Computed values

crystal  symmetry  method  remark  result
Al$_3$Sc  Pm$\bar{3}$m  r²SCAN  not checked against measurements  bulk ballistic conductance per area at 300 K (along [001]) 0.581 ×10¹⁵ S/m²
Ta  Im$\bar{3}$m  RPBE on rescaled r2SCAN geometries  not checked against measurements  bulk ballistic conductance per area at 300 K (along [011]) 1.68 ×10¹⁵ S/m²
Pt  Fm$\bar{3}$m  r2SCAN on rescaled PBEsol geometries  not checked against measurements  bulk ballistic conductance per area at 300 K (along [001]) 2.07 ×10¹⁵ S/m²
ZrN  Fm-3m  RPBE on rescaled r2SCAN geometries  not checked against measurements  bulk ballistic conductance per area at 300 K (along [1-21]) 1.12 ×10¹⁵ S/m²
Pd$_2$Si  P$\bar{6}$2m  PBEsol on rescaled r2SCAN geometries  not checked against measurements  bulk ballistic conductance per area at 300 K (along [11-20]) 0.353 ×10¹⁵ S/m²
Co  Fm$\bar{3}$m  r2SCAN on rescaled PBEsol geometries  not checked against measurements  bulk ballistic conductance per area at 300 K (along [111]) 1.23 ×10¹⁵ S/m²
NbSi$_2$  P6$_2$22  r²SCAN  not checked against measurements  bulk ballistic conductance per area at 300 K (along [2-1-10]) 0.358 ×10¹⁵ S/m²
NbP  I41md  r²SCAN  not checked against measurements  bulk ballistic conductance per area at 300 K (along [11-1]) 0.0354 ×10¹⁵ S/m²